| Formula | System | Theory | Total net spin on gold atoms [electrons] | Total net spin on indium atoms [electrons] | Total net spin on silicon atoms [electrons] |
|---|---|---|---|---|---|
| diamond cubic Si | complex formed by a substitutional In dopant and a substitutional Au dopant (In_Si–Au_Si), net charge +1, electron spin 1/2, roughly Cs local symmetry | PBEsol on HSE06 geometries | 0.11 | 0.02 | 0.88 |